First-principles data

When a complex of B on the Ga site and a Ga vacancy defect (B_{Ga}–Vac_{Ga}) in GaAs (gallium arsenide) (charge state -3, Cs symmetry) is calculated with r²SCAN, the average B–As bond length (4 bonds of the defect B, 64-site supercell, single k-point) is 2.176 Å and the net integrated spin magnetization is 0 μ_B.